DFT results

yttrium scandium sulfide YSc2S3 [#164], under uniaxial strain of -1% in the [11-20] direction by GGA-PBEsol → V/N 18.1 Å³ per atom
wolframite-type InVO4 [#13], under biaxial strain of +2.4% in the (001) plane, other dimensions fixed by r²SCAN → nearest-neighbor distance averaged over all atoms 1.853 Å, shortest O nearest-neighbour distance 1.754 Å, maximum distance from O to its first-shell neighbors 2.364 Å
Lu3InC [Pm-3m], +1.6% biaxial strain in the (110) plane by LAK → mean density of states in a window of roughly ±0.2 eV centred on EF 0.098 states/eV per atom
manganese cobalt telluride MnCo4Te6 [#148], -1% (0001) biaxial strain by r²SCAN (remark: not the ground state) → mean density of states in a window of roughly ±0.4 eV centred on EF 0.411 states/eV per atom, spin polarization ratio near the Fermi energy 43.16 %, largest atomic spin magnetic moment 4.042 μB
Ga2Se2Te [#109], -0.5% (100) biaxial strain by r²SCAN → harmonic mean of the directional hole effective masses 0.473 m0, E(ε) − E(0) 0.361 meV per atom, average in-plane stress (tensile positive) -0.297 GPa
intermetallic Sr2CdBi2 [#36] by r²SCAN → V/N 35.7 Å³ per atom
intermetallic Cu4Ag3Sn3 [#156], keeping the Cu4In3Sn3 lattice by r²SCAN → nearest-neighbor distance averaged over all atoms 2.614 Å, ⟨dNN⟩ (Ag site, 10-fold coordination) 2.982 Å
barium strontium tungsten oxide Ba2SrWO6 [#12], +0.75% (010) biaxial strain by r²SCAN → computed band-gap energy 3.27 eV
NaGaCr2O8 [C2/m] by PET-MAD-S 1.6+D3(BJ) (machine-learned potential) → G_VRH 32.42 GPa, polycrystalline Young's modulus (Hill) 80.49 GPa, νH 0.241, polycrystalline P-wave velocity 5.203 km/s, transverse acoustic velocity vT in polycrystalline form 3.038 km/s, θD from elastic constants 428.9 K
intermetallic FeCo3Pt [#11], external pressure of 4 GPa by EAM (force field) → V/N 11.5 Å³ per atom
potassium zirconium tantalum oxide K2ZrTaO6 [#225] by HSEsol → bulk elastic modulus 181 GPa
rubidium zinc phosphide RbZnP [#187] by GGA-PBEsol → θD from elastic constants 291.9 K